Calculated properties

formula & symmetry & case & functional & remark & result \\
\hline
V3Hf2Ta3C8 & Pm & +3% biaxial strain in the (100) plane & DFT (PBE) & doubtful & E_strain 34.96 meV per atom \\
cubic tin disulfide & #227 & +2% [110] uniaxial strain & DFT (r2SCAN) & - & E_strain 2.123 meV per atom; uniaxial normal stress (compression negative) 1.409 GPa \\
trigonal Si₃CGe₂ & #156 & (0001) in-plane biaxial strain of +2.25% & PET-OMat-S (machine-learned potential) & - & E_strain 9.880 meV per atom; average in-plane stress (tensile positive) 3.807 GPa \\
Zn3PSb & Pmm2 & +2.4% biaxial strain in the (001) plane, other dimensions held & DFT (PBEsol) & doubtful & E_strain 9.398 meV per atom \\
trigonal tungsten molybdenum nitride (WMo₃N₄) & #156 & (0001) in-plane biaxial strain of -1.6% & PET-OMat-S (machine-learned potential) & - & E_strain 11.91 meV per atom; average in-plane stress (tensile positive) -12.07 GPa \\
WMoTe4 & - & sheet, +1% biaxial strain in its plane & Stillinger-Weber (force field) & - & E_strain 2.316 meV per atom; average in-plane stress (tensile positive) 0.998 N/m \\
PtAgCuAl & Pmmm & -0.8% uniaxial strain along [010] & SevenNet-l3i5 (machine-learned potential) & - & E_strain 0.224 meV per atom; uniaxial normal stress (compression negative) -0.599 GPa \\
Hf2ZrTiO8 & P-42m & -3% uniaxial strain along [110], other dimensions held & DFT (PBEsol) & doubtful & E_strain 10.23 meV per atom \\
CdI2-type magnesium iodide & - & (0001) in-plane biaxial strain of -0.8% & r2SCAN+D3(BJ) & - & E_strain 0.871 meV per atom; average in-plane stress (tensile positive) -0.509 GPa \\
SnGeS₄ & - & atomically thin sheet, uniaxial strain of +1% in the sheet plane, transverse to the shortest primitive vector & PET-MAD-S 1.6+D3(BJ) (machine-learned potential) & - & E_strain 0.815 meV per atom; uniaxial stress (tension positive) 0.716 N/m \\
cubic aluminum gallium phosphide (Al₃GaP₄) & #215 & (111) in-plane biaxial strain of -1.6% & GFN1-xTB (tight binding) & - & E_strain 5.360 meV per atom; average in-plane stress (tensile positive) -2.599 GPa \\
orthorhombic gallium aluminum antimonide (Ga₇AlSb₈) & #25 & (001) in-plane biaxial strain of -0.8% & DFT (LDA) & - & E_strain 1.033 meV per atom; average in-plane stress (tensile positive) -0.764 GPa \\
SrBiO2I & Cmcm & +1% biaxial strain in the (010) plane, other dimensions held & DFT (PBE) & - & E_strain 1.777 meV per atom; average in-plane stress (tensile positive) 1.156 GPa \\
tetragonal SnPb₄S₃Te₂ & #107 & +2% [110] uniaxial strain & DFT (LDA) & - & E_strain 4.287 meV per atom; uniaxial normal stress (compression negative) 2.425 GPa \\
trigonal Sn₃Ge₄Si₅ & #156 & (0001) in-plane biaxial strain of -1.5% & DFT (PBE) & - & E_strain 5.328 meV per atom; average in-plane stress (tensile positive) -2.278 GPa \\
trigonal Cd₆S₃SeTe₂ & #156 & (0001) in-plane biaxial strain of +1.5% & Stillinger-Weber (force field) & - & E_strain 3.918 meV per atom; average in-plane stress (tensile positive) 1.466 GPa \\
orthorhombic titanium niobium vanadium oxide (Ti₂NbVO₈) & #47 & (100) in-plane biaxial strain of -1% & SevenNet-0 (machine-learned potential) & - & E_strain 1.921 meV per atom; average in-plane stress (tensile positive) -2.758 GPa \\
tetragonal Ti₂Ag intermetallic & #139 & +1.5% [110] uniaxial strain & EAM (force field) & - & E_strain 0.534 meV per atom; uniaxial normal stress (compression negative) 0.576 GPa \\
monoclinic titanium tantalum niobium carbide (TiTa₂NbC₄) & #8 & (010) in-plane biaxial strain of +3% & SevenNet-l3i5 (machine-learned potential) & - & E_strain 33.21 meV per atom; average in-plane stress (tensile positive) 15.46 GPa \\
demicheleite-(Br) (bismuth sulfobromide) & - & (100) in-plane biaxial strain of -3% & PBE+D3(BJ) & - & E_strain 10.27 meV per atom; average in-plane stress (tensile positive) -2.168 GPa \\
cubic perovskite potassium nickel trifluoride & - & (001) in-plane biaxial strain of +1.6% & RPBE & doubtful & E_strain 2.798 meV per atom; average in-plane stress (tensile positive) 1.834 GPa \\
trigonal SnSi₂CGe₂ & #156 & under uniaxial strain of -3% in the [0001] direction, other dimensions fixed & PET-OMat-S (machine-learned potential) & - & E_strain 8.919 meV per atom; uniaxial normal stress (compression negative) -5.022 GPa \\
In₄Te₂SeS & - & atomically thin sheet, uniaxial strain of +0.75% parallel to the shortest primitive vector & DFT (PBE) & - & E_strain 0.148 meV per atom; uniaxial stress (tension positive) 0.317 N/m \\
orthorhombic Zn₄HgSe₄Te & #44 & (001) in-plane biaxial strain of +1.2% & PET-OMAD-S (machine-learned potential) & - & E_strain 1.371 meV per atom; average in-plane stress (tensile positive) 0.738 GPa \\